Relaxed structures from a DFT study of Y on Ga's site at the threading edge (a-type) dislocation in GaN (P63mc)

They can include metastable forms and reference structures, such as a clean host or a free molecule. Learned potentials proposed many of the starting structures, and made any amorphous part.

The defect in the dipole's cell (Ga339N340Y, charge -2), relaxed in r2SCAN:
680
Lattice="27.1054 0 -0.0001 1.511 27.6512 -0.0001 0 0 10.3674" pbc="T T T"
Ga 19.521 1.537 0.001
Ga 16.184 1.61 0.004
Ga 22.865 1.601 0.004
Ga 12.813 1.777 0.004
Ga 26.255 1.764 0.004
Ga 2.56 1.949 0.004
Ga 9.421 1.959 0.005
Ga 5.995 2.135 0.002
Ga 17.884 4.286 0.002
Ga 21.161 4.274 0.002
Ga 14.594 4.385 0.001
Ga 24.464 4.356 0.001
Ga 0.71 4.516 -0.001
Ga 11.262 4.549 -0.001
Ga 4.122 4.743 0.006
Ga 7.865 4.76 0.006
Ga 19.523 7.013 0.001
Ga 22.717 7.037 0
Ga 16.338 7.074 0.001
Ga 25.907 7.149 -0.001
Ga 13.169 7.208 0
Ga 1.944 7.354 0.001
Ga 10.043 7.402 0.002
Ga 17.978 9.811 0.001
Ga 21.074 9.78 0
Ga 14.912 9.938 0.004
Ga 24.161 9.856 0.001
Ga 27.194 10.042 0.004
Ga 11.897 10.127 0.006
Ga 3.012 10.372 0.001
Ga 8.969 10.413 0.003
Ga 16.493 12.684 -0.001
Ga 13.501 12.889 0.002
Ga 1.445 13.05 0
Ga 10.527 13.118 0.005
Ga 4.452 13.26 0.004
Ga 7.515 13.281 0.006
Ga 12.074 15.855 0.004
Ga 2.902 15.965 0.004
Ga 5.971 16.049 0.007
Ga 9.045 16.008 0.008
Ga 13.665 18.599 0
Ga 1.304 18.678 0
Ga 10.605 18.743 0.007
Ga 4.394 18.791 0.006
Ga 7.506 18.812 0.008
Ga 15.38 21.305 0.005
Ga 26.692 21.355 0.004
Ga 2.735 21.498 0.004
Ga 9.093 21.548 0.006
Ga 12.255 21.456 0.005
Ga 5.913 21.564 0.006
Ga 17.385 23.894 0
Ga 24.689 23.919 0
Ga 14.067 24.102 0.004
Ga 28.024 24.129 0.003
Ga 10.776 24.244 0.004
Ga 4.227 24.261 0.004
Ga 7.505 24.299 0.005
Ga 19.341 26.481 0.002
Ga 22.725 26.484 0.002
Ga 15.917 26.673 0.004
Ga 26.165 26.68 0.003
Ga 2.462 26.864 0.004
Ga 12.534 26.858 0.005
Ga 5.841 27.011 0.003
Ga 9.168 27.009 0.004
N 17.978 9.814 1.947
N 21.077 9.78 1.945
N 24.169 9.859 1.945
N 27.211 10.05 1.946
N 3.037 10.372 1.929
N 8.943 10.414 1.931
N 5.989 10.647 1.908
N 19.526 12.563 1.931
N 22.573 12.585 1.93
N 16.5 12.698 1.941
N 25.585 12.77 1.938
N 13.506 12.906 1.947
N 1.44 13.059 1.939
N 10.531 13.129 1.944
N 4.441 13.287 1.935
N 7.527 13.308 1.937
N 21.037 15.3 1.896
N 18.039 15.423 1.924
N 24.03 15.468 1.923
N 15.073 15.674 1.94
N 26.985 15.773 1.936
N 12.08 15.872 1.946
N 2.894 15.983 1.942
N 9.055 16.025 1.947
N 5.973 16.063 1.946
N 19.568 18.106 1.882
N 22.492 18.127 1.88
N 16.668 18.431 1.923
N 25.389 18.491 1.92
N 13.662 18.617 1.945
N 1.308 18.692 1.942
N 4.396 18.8 1.95
N 18.503 21.156 1.938
N 23.55 21.181 1.937
N 19.521 1.52 1.968
N 16.188 1.585 1.971
N 22.862 1.572 1.97
N 26.26 1.737 1.968
N 12.809 1.755 1.969
N 2.567 1.925 1.971
N 9.415 1.939 1.972
N 5.995 2.103 1.978
N 17.883 4.273 1.965
N 21.164 4.26 1.964
N 24.472 4.337 1.965
N 14.587 4.371 1.967
N 0.732 4.502 1.968
N 11.24 4.54 1.97
N 4.169 4.716 1.977
N 7.817 4.734 1.978
N 19.524 7.007 1.957
N 22.731 7.03 1.957
N 16.325 7.071 1.959
N 25.953 7.145 1.958
N 13.122 7.21 1.961
N 2.092 7.361 1.957
N 9.893 7.413 1.959
N 5.212 7.796 1.958
N 6.78 7.807 1.959
N 14.906 9.948 1.951
N 11.878 10.139 1.951
N 7.51 18.82 1.952
N 10.61 18.755 1.951
N 15.419 21.308 1.959
N 26.651 21.352 1.958
N 2.72 21.494 1.957
N 9.099 21.546 1.959
N 12.272 21.457 1.958
N 5.911 21.56 1.958
N 17.452 23.891 1.974
N 24.619 23.908 1.973
N 14.088 24.08 1.965
N 28.004 24.101 1.964
N 4.221 24.241 1.964
N 10.784 24.228 1.965
N 7.506 24.285 1.965
N 19.342 26.446 1.979
N 22.723 26.446 1.978
N 15.915 26.647 1.968
N 26.167 26.649 1.967
N 2.463 26.833 1.967
N 12.534 26.832 1.968
N 5.838 26.987 1.97
N 9.172 26.986 1.97
N 21.031 23.609 2.065
Ga 19.905 19.955 2.38
Ga 22.153 19.975 2.379
Ga 21.037 17.113 2.54
Ga 17.849 0.653 2.595
Ga 21.194 0.652 2.594
Ga 14.464 0.828 2.597
Ga 24.593 0.826 2.597
Ga 0.895 1.013 2.599
Ga 11.077 1.014 2.599
Ga 4.31 1.185 2.596
Ga 7.677 1.186 2.596
Ga 16.219 3.43 2.596
Ga 19.521 3.366 2.596
Ga 22.83 3.416 2.596
Ga 12.881 3.591 2.598
Ga 26.186 3.571 2.597
Ga 2.483 3.761 2.602
Ga 9.498 3.777 2.602
Ga 5.995 3.978 2.602
Ga 17.911 6.117 2.596
Ga 21.134 6.103 2.595
Ga 14.689 6.215 2.597
Ga 24.37 6.177 2.595
Ga 0.525 6.337 2.595
Ga 11.451 6.379 2.597
Ga 3.816 6.536 2.598
Ga 8.176 6.557 2.6
Ga 19.521 8.85 2.595
Ga 16.406 8.915 2.598
Ga 22.647 8.872 2.595
Ga 25.753 8.984 2.598
Ga 13.327 9.055 2.601
Ga 1.698 9.188 2.602
Ga 10.293 9.245 2.603
Ga 4.611 9.553 2.596
Ga 7.378 9.569 2.597
Ga 21.057 11.618 2.588
Ga 17.984 11.654 2.592
Ga 24.127 11.698 2.591
Ga 14.948 11.796 2.597
Ga 27.15 11.896 2.595
Ga 11.948 11.993 2.598
Ga 3.007 12.195 2.597
Ga 8.974 12.237 2.599
Ga 5.988 12.403 2.599
Ga 19.517 14.394 2.576
Ga 22.57 14.415 2.576
Ga 16.5 14.54 2.589
Ga 25.581 14.611 2.587
Ga 13.523 14.76 2.593
Ga 1.439 14.895 2.593
Ga 10.528 14.963 2.598
Ga 4.448 15.093 2.599
Ga 7.507 15.114 2.601
Ga 18.058 17.26 2.563
Ga 24.013 17.305 2.562
Ga 15.121 17.527 2.584
Ga 26.946 17.616 2.583
Ga 12.105 17.712 2.595
Ga 2.871 17.807 2.596
Ga 9.048 17.85 2.599
Ga 5.956 17.884 2.599
Ga 16.924 20.253 2.588
Ga 25.14 20.306 2.587
Ga 13.812 20.448 2.596
Ga 1.162 20.515 2.596
Ga 4.329 20.626 2.597
Ga 7.503 20.648 2.598
Ga 10.668 20.585 2.597
Ga 19.115 22.891 2.608
Ga 22.949 22.913 2.609
Ga 15.716 23.118 2.587
Ga 26.364 23.158 2.587
Ga 2.59 23.318 2.593
Ga 12.404 23.285 2.593
Ga 5.873 23.391 2.595
Ga 9.134 23.379 2.595
Ga 21.031 25.494 2.607
Ga 17.579 25.713 2.59
Ga 24.493 25.727 2.589
Ga 14.186 25.905 2.595
Ga 27.905 25.922 2.595
Ga 4.178 26.076 2.595
Ga 7.505 26.124 2.595
Ga 10.825 26.064 2.595
N 17.914 6.122 4.55
N 21.128 6.109 4.549
N 14.712 6.215 4.549
N 24.347 6.182 4.548
N 0.446 6.328 4.545
N 11.534 6.366 4.547
N 3.56 6.494 4.526
N 8.438 6.514 4.528
N 19.517 8.841 4.54
N 16.406 8.903 4.541
N 22.642 8.862 4.539
N 13.342 9.038 4.542
N 25.739 8.97 4.538
N 1.661 9.167 4.536
N 10.333 9.221 4.54
N 4.54 9.537 4.508
N 7.454 9.553 4.51
N 17.971 11.631 4.531
N 21.057 11.596 4.528
N 24.138 11.675 4.53
N 14.939 11.777 4.538
N 27.158 11.879 4.535
N 11.941 11.971 4.541
N 3.006 12.187 4.528
N 8.979 12.229 4.531
N 5.99 12.366 4.518
N 19.502 14.354 4.509
N 22.588 14.376 4.509
N 16.491 14.523 4.527
N 25.593 14.595 4.525
N 13.51 14.736 4.538
N 1.451 14.88 4.531
N 10.519 14.949 4.539
N 4.458 15.074 4.533
N 7.5 15.095 4.535
N 21.04 17.021 4.459
N 18.077 17.249 4.494
N 23.999 17.294 4.493
N 15.129 17.507 4.531
N 26.94 17.602 4.528
N 12.104 17.698 4.542
N 2.871 17.797 4.538
N 9.043 17.839 4.543
N 5.954 17.876 4.542
N 20.242 19.869 4.458
N 21.819 19.882 4.458
N 17.081 20.239 4.535
N 24.986 20.295 4.534
N 28.218 20.514 4.548
N 4.314 20.628 4.549
N 26.343 23.173 4.55
N 17.843 0.691 4.563
N 21.2 0.692 4.563
N 14.463 0.856 4.561
N 24.594 0.859 4.56
N 0.895 1.042 4.562
N 11.077 1.039 4.562
N 4.316 1.218 4.566
N 7.672 1.217 4.566
N 19.52 3.388 4.558
N 22.83 3.44 4.557
N 16.217 3.451 4.558
N 12.887 3.607 4.559
N 26.179 3.591 4.557
N 2.471 3.775 4.565
N 9.511 3.788 4.566
N 5.995 4.038 4.578
N 13.863 20.443 4.551
N 7.501 20.65 4.55
N 10.681 20.584 4.551
N 19.174 22.941 4.584
N 22.894 22.962 4.583
N 15.738 23.13 4.551
N 2.583 23.334 4.554
N 12.41 23.296 4.555
N 5.871 23.404 4.555
N 9.134 23.389 4.555
N 21.032 25.57 4.599
N 17.584 25.745 4.558
N 24.488 25.762 4.557
N 14.188 25.928 4.56
N 27.903 25.95 4.559
N 4.181 26.102 4.56
N 7.505 26.144 4.559
N 10.821 26.088 4.56
Ga 4.884 7.715 5.092
Ga 7.11 7.73 5.095
Ga 19.655 18.117 5.148
Ga 22.411 18.137 5.15
Ga 19.521 1.538 5.188
Ga 16.188 1.605 5.187
Ga 22.861 1.596 5.186
Ga 12.817 1.772 5.188
Ga 26.251 1.759 5.188
Ga 2.558 1.944 5.188
Ga 9.424 1.954 5.188
Ga 5.995 2.132 5.185
Ga 17.884 4.286 5.186
Ga 21.161 4.274 5.186
Ga 14.595 4.383 5.185
Ga 24.463 4.354 5.184
Ga 0.709 4.514 5.183
Ga 11.264 4.548 5.183
Ga 4.121 4.741 5.189
Ga 7.866 4.758 5.19
Ga 19.523 7.014 5.185
Ga 22.717 7.037 5.184
Ga 16.338 7.074 5.185
Ga 25.906 7.149 5.183
Ga 13.17 7.209 5.184
Ga 1.943 7.355 5.184
Ga 10.044 7.402 5.186
Ga 17.977 9.813 5.186
Ga 21.074 9.781 5.184
Ga 14.915 9.944 5.187
Ga 24.161 9.858 5.186
Ga 27.191 10.048 5.187
Ga 11.898 10.129 5.189
Ga 3.011 10.374 5.184
Ga 8.97 10.414 5.186
Ga 5.99 10.573 5.175
Ga 19.521 12.559 5.18
Ga 22.577 12.581 5.18
Ga 16.5 12.699 5.183
Ga 25.585 12.772 5.182
Ga 13.504 12.894 5.186
Ga 1.442 13.056 5.185
Ga 10.529 13.12 5.189
Ga 4.451 13.262 5.188
Ga 7.515 13.283 5.19
Ga 21.039 15.282 5.17
Ga 18.057 15.438 5.172
Ga 24.015 15.484 5.171
Ga 15.079 15.662 5.182
Ga 26.981 15.767 5.181
Ga 12.08 15.858 5.189
Ga 2.896 15.969 5.188
Ga 9.047 16.01 5.192
Ga 5.97 16.051 5.191
Ga 16.728 18.409 5.182
Ga 25.334 18.471 5.182
Ga 13.693 18.598 5.189
Ga 1.279 18.678 5.188
Ga 10.618 18.743 5.192
Ga 4.383 18.792 5.191
Ga 7.507 18.812 5.192
Ga 18.841 21.079 5.163
Ga 23.219 21.104 5.162
Ga 15.547 21.28 5.18
Ga 26.528 21.329 5.179
Ga 12.316 21.448 5.187
Ga 2.676 21.49 5.186
Ga 9.109 21.544 5.189
Ga 5.899 21.56 5.189
Ga 21.033 23.675 5.24
Ga 17.489 23.888 5.174
Ga 24.584 23.909 5.173
Ga 14.117 24.079 5.183
Ga 27.974 24.105 5.183
Ga 10.794 24.234 5.187
Ga 4.21 24.251 5.186
Ga 7.505 24.293 5.188
Ga 19.337 26.477 5.188
Ga 22.728 26.48 5.188
Ga 15.929 26.66 5.188
Ga 26.152 26.666 5.188
Ga 12.543 26.846 5.188
Ga 2.452 26.852 5.188
Ga 5.838 27.005 5.187
Ga 9.171 27.003 5.187
N 19.571 18.118 7.046
N 22.488 18.139 7.048
N 17.883 4.274 7.148
N 21.164 4.26 7.148
N 24.473 4.338 7.148
N 14.586 4.372 7.15
N 19.524 7.008 7.14
N 22.731 7.03 7.14
N 16.325 7.071 7.142
N 25.953 7.146 7.141
N 13.122 7.21 7.144
N 2.092 7.362 7.14
N 9.892 7.413 7.143
N 5.212 7.796 7.141
N 6.78 7.807 7.142
N 17.978 9.815 7.131
N 21.077 9.781 7.128
N 14.907 9.949 7.134
N 24.169 9.859 7.129
N 11.878 10.139 7.134
N 27.211 10.051 7.129
N 3.037 10.372 7.113
N 8.943 10.415 7.115
N 5.989 10.647 7.091
N 19.526 12.564 7.115
N 22.573 12.586 7.114
N 16.501 12.699 7.123
N 25.584 12.772 7.12
N 13.506 12.906 7.131
N 1.44 13.059 7.122
N 10.531 13.129 7.128
N 4.441 13.287 7.119
N 7.527 13.308 7.12
N 21.037 15.303 7.091
N 18.041 15.428 7.101
N 24.028 15.474 7.1
N 15.072 15.673 7.124
N 26.985 15.772 7.12
N 12.08 15.872 7.13
N 2.894 15.983 7.126
N 9.055 16.025 7.13
N 5.973 16.062 7.129
N 16.669 18.423 7.113
N 25.389 18.483 7.111
N 13.664 18.614 7.129
N 1.306 18.689 7.126
N 4.395 18.799 7.133
N 7.51 18.819 7.135
N 10.61 18.754 7.134
N 18.528 21.114 7.056
N 23.524 21.139 7.056
N 15.431 21.303 7.119
N 26.639 21.347 7.117
N 2.717 21.492 7.133
N 9.1 21.546 7.139
N 12.275 21.456 7.134
N 5.91 21.56 7.138
N 17.411 23.903 7.127
N 24.66 23.921 7.125
N 14.08 24.08 7.141
N 28.011 24.101 7.14
N 4.223 24.241 7.145
N 10.782 24.228 7.145
N 7.506 24.285 7.146
N 2.464 26.833 7.149
N 19.521 1.52 7.155
N 16.185 1.588 7.153
N 22.865 1.576 7.152
N 26.261 1.738 7.151
N 12.808 1.756 7.152
N 2.567 1.925 7.154
N 9.415 1.939 7.155
N 5.994 2.103 7.161
N 0.732 4.503 7.151
N 11.24 4.541 7.153
N 4.169 4.716 7.16
N 7.817 4.734 7.161
N 19.327 26.456 7.157
N 22.739 26.457 7.156
N 15.912 26.649 7.152
N 26.17 26.651 7.151
N 12.533 26.832 7.15
N 5.838 26.987 7.153
N 9.172 26.986 7.153
N 21.032 23.624 7.258
Ga 21.037 17.128 7.731
Ga 17.843 0.659 7.783
Ga 21.2 0.659 7.783
Ga 14.462 0.83 7.78
Ga 24.596 0.829 7.78
Ga 0.896 1.013 7.781
Ga 11.076 1.015 7.781
Ga 4.311 1.185 7.779
Ga 7.676 1.186 7.779
Ga 16.217 3.433 7.78
Ga 19.521 3.368 7.78
Ga 22.831 3.419 7.78
Ga 12.88 3.592 7.781
Ga 26.187 3.571 7.781
Ga 2.483 3.761 7.785
Ga 9.497 3.778 7.785
Ga 5.994 3.978 7.785
Ga 17.911 6.118 7.78
Ga 21.134 6.104 7.779
Ga 14.689 6.215 7.78
Ga 24.371 6.178 7.779
Ga 0.526 6.337 7.779
Ga 11.451 6.38 7.78
Ga 3.816 6.537 7.781
Ga 8.176 6.558 7.783
Ga 16.406 8.916 7.781
Ga 19.521 8.851 7.779
Ga 22.647 8.872 7.779
Ga 25.753 8.985 7.781
Ga 13.327 9.055 7.784
Ga 1.698 9.188 7.784
Ga 10.293 9.245 7.787
Ga 4.611 9.552 7.78
Ga 7.378 9.569 7.78
Ga 21.057 11.619 7.772
Ga 17.983 11.655 7.776
Ga 24.127 11.699 7.775
Ga 14.949 11.797 7.779
Ga 27.149 11.897 7.777
Ga 11.947 11.993 7.781
Ga 3.007 12.194 7.781
Ga 8.973 12.237 7.783
Ga 5.988 12.403 7.782
Ga 19.514 14.396 7.763
Ga 22.573 14.418 7.763
Ga 16.503 14.543 7.771
Ga 25.578 14.613 7.77
Ga 13.523 14.759 7.778
Ga 1.44 14.893 7.778
Ga 10.528 14.963 7.782
Ga 4.448 15.093 7.783
Ga 7.507 15.114 7.784
Ga 18.072 17.266 7.766
Ga 23.999 17.31 7.766
Ga 15.12 17.523 7.776
Ga 26.948 17.611 7.776
Ga 12.105 17.711 7.78
Ga 2.871 17.807 7.781
Ga 9.048 17.85 7.783
Ga 5.956 17.884 7.782
Ga 19.89 19.946 7.792
Ga 22.166 19.969 7.794
Ga 16.929 20.246 7.77
Ga 25.134 20.299 7.769
Ga 13.816 20.449 7.77
Ga 1.158 20.516 7.769
Ga 4.328 20.627 7.776
Ga 7.503 20.649 7.778
Ga 10.669 20.586 7.776
Ga 18.963 22.847 7.759
Ga 23.104 22.872 7.758
Ga 15.687 23.114 7.77
Ga 26.392 23.153 7.77
Ga 2.596 23.317 7.773
Ga 12.397 23.284 7.773
Ga 5.874 23.391 7.776
Ga 9.132 23.378 7.776
Ga 21.033 25.552 7.774
Ga 17.57 25.715 7.781
Ga 24.503 25.729 7.782
Ga 14.182 25.905 7.777
Ga 27.909 25.923 7.777
Ga 4.179 26.076 7.777
Ga 7.505 26.124 7.778
Ga 10.824 26.065 7.777
N 19.584 19.815 9.635
N 22.476 19.849 9.638
N 21.211 0.703 9.75
N 14.456 0.866 9.744
N 24.601 0.87 9.743
N 11.072 1.048 9.745
N 0.9 1.051 9.744
N 4.317 1.223 9.75
N 7.67 1.222 9.75
N 19.52 3.389 9.742
N 22.832 3.445 9.741
N 16.215 3.455 9.742
N 12.885 3.611 9.742
N 26.181 3.595 9.741
N 2.473 3.779 9.748
N 9.509 3.792 9.749
N 17.914 6.122 9.733
N 21.128 6.109 9.733
N 14.711 6.216 9.733
N 24.348 6.183 9.731
N 0.447 6.329 9.729
N 11.533 6.367 9.731
N 3.561 6.495 9.71
N 8.438 6.515 9.711
N 19.518 8.839 9.723
N 16.406 8.902 9.725
N 22.642 8.861 9.722
N 13.34 9.035 9.726
N 25.739 8.969 9.722
N 1.664 9.164 9.719
N 10.332 9.22 9.723
N 4.541 9.535 9.692
N 7.454 9.552 9.693
N 17.972 11.629 9.715
N 21.057 11.594 9.712
N 24.137 11.673 9.714
N 14.932 11.767 9.72
N 27.164 11.868 9.717
N 11.938 11.967 9.724
N 3.009 12.183 9.711
N 8.978 12.227 9.714
N 5.991 12.364 9.702
N 19.503 14.355 9.695
N 22.586 14.377 9.695
N 16.471 14.496 9.709
N 25.612 14.569 9.707
N 13.5 14.727 9.721
N 1.462 14.871 9.715
N 10.514 14.945 9.722
N 4.462 15.07 9.716
N 7.5 15.092 9.718
N 21.039 17.064 9.651
N 18.016 17.186 9.687
N 24.055 17.234 9.687
N 15.087 17.487 9.717
N 26.981 17.582 9.713
N 12.083 17.691 9.725
N 2.891 17.79 9.721
N 9.037 17.835 9.726
N 5.96 17.872 9.725
N 16.777 20.235 9.708
N 25.289 20.294 9.706
N 13.753 20.442 9.724
N 1.22 20.513 9.722
N 4.348 20.626 9.729
N 7.5 20.648 9.731
N 10.644 20.582 9.73
N 18.845 22.853 9.689
N 23.224 22.885 9.687
N 15.639 23.149 9.738
N 26.44 23.193 9.736
N 2.617 23.342 9.737
N 12.375 23.304 9.738
N 5.879 23.407 9.737
N 9.125 23.393 9.738
N 21.033 25.645 9.735
N 17.563 25.754 9.748
N 24.511 25.774 9.747
N 14.17 25.945 9.742
N 27.92 25.968 9.741
N 4.188 26.11 9.743
N 7.504 26.149 9.742
N 10.814 26.096 9.743
N 17.832 0.701 9.75
N 5.996 4.04 9.761
Y 21.033 23.386 10.173
Ga 4.884 7.714 10.276
Ga 7.11 7.73 10.279
Ga 21.039 15.31 10.338
Ga 19.591 18.129 10.318
Ga 22.467 18.158 10.316
Ga 16.687 18.402 10.342
Ga 25.371 18.465 10.34
Ga 18.471 21.049 10.34
Ga 23.592 21.083 10.34
Ga 5.99 10.572 10.358
Ga 19.524 12.56 10.362
Ga 22.575 12.583 10.362
Ga 25.592 12.758 10.366
Ga 18.035 15.409 10.357
Ga 24.036 15.457 10.356
Ga 15.069 15.652 10.362
Ga 26.99 15.756 10.361
